Calculated properties

PBE+D3(BJ) gives trigonal TiMo$_2$NbS$_8$ (space group #156) (-3% axial strain along [1$\bar{1}$00] at fixed cross-section) a ⟨d$_{NN}$⟩ of 2.397 Å, a d$_{min}$(Ti–first shell) of 2.382 Å and a longest center-to-vertex distance in the Ti coordination polyhedron of 2.396 Å.

PBE gives monoclinic ordered In$_{0.5}$Ga$_{0.5}$N (space group #8) (+1.5% axial strain along [010] at fixed cross-section) a ⟨d$_{NN}$⟩ of 2.027 Å, a d$_{min}$(Ga–first shell) of 1.966 Å and a longest center-to-vertex distance in the Ga coordination polyhedron of 2.047 Å.

PBE predicts that cubic double perovskite Sr$_2$AlSbO$_6$ (+2.25% axial strain along [110] at fixed cross-section) has a ⟨d$_{NN}$⟩ of 2.119 Å, a d$_{min}$(O–first shell) of 1.928 Å and a longest center-to-vertex distance in the O coordination polyhedron of 2.011 Å.

PBE predicts that rock-salt InN (space group #225) (using the ZrN cell parameters) has a ⟨d$_{NN}$⟩ of 2.292 Å and an average nearest-neighbor distance at the 6-coordinate In site of 2.292 Å.

PBE predicts that trigonal RuZrMo$_4$N$_6$ (space group #156) (+2% axial strain along [1$\bar{1}$00] at fixed cross-section) has a ⟨d$_{NN}$⟩ of 2.160 Å, a d$_{min}$(Ru–first shell) of 2.070 Å and a longest center-to-vertex distance in the Ru coordination polyhedron of 2.291 Å.

PBEsol gives WO3 (space group Pm-3m) (-4.5% uniaxial strain along [001], other dimensions held) a ⟨d$_{NN}$⟩ of 1.861 Å, a d$_{min}$(W–first shell) of 1.818 Å and a longest center-to-vertex distance in the W coordination polyhedron of 1.904 Å.

PBEsol gives hexagonal La$_5$Si$_3$ (space group #193) (using the La$_5$Ge$_3$ cell parameters) a ⟨d$_{NN}$⟩ of 3.105 Å and an average nearest-neighbor distance at the 11-coordinate Si site of 3.383 Å.

PBEsol gives Pt3PdSi4 (space group Pm) (+3.6% biaxial strain in the (100) plane, other dimensions held) a ⟨d$_{NN}$⟩ of 2.442 Å, a d$_{min}$(Pd–first shell) of 2.443 Å and a longest center-to-vertex distance in the Pd coordination polyhedron of 3.022 Å.

PBEsol predicts that trigonal Ti$_3$Nb$_3$Al$_2$C$_4$ (space group #156) (+1.5% biaxial (0001) strain at constant perpendicular cell length) has a ⟨d$_{NN}$⟩ of 2.269 Å, a d$_{min}$(Nb–first shell) of 2.147 Å and a longest center-to-vertex distance in the Nb coordination polyhedron of 2.154 Å.

r²SCAN predicts that cubic Ag$_3$YBr$_6$ (space group #225) (using the Na$_3$YBr$_6$ cell parameters) has a ⟨d$_{NN}$⟩ of 3.007 Å and a mean first-shell distance at the Ag site of 3.710 Å.

PBEsol predicts that CdTiBi2 (space group R3m) (on the lattice of CdTiSb2) has a ⟨d$_{NN}$⟩ of 2.797 Å and a mean first-shell distance at the Bi site of 3.010 Å.

rev-vdW-DF2 gives trigonal TiPt$_4$Te$_6$Se$_4$ (space group #156) (+2.4% biaxial (0001) strain at constant perpendicular cell length) a ⟨d$_{NN}$⟩ of 2.683 Å, a d$_{min}$(Te–first shell) of 2.676 Å and a longest center-to-vertex distance in the Te coordination polyhedron of 2.827 Å.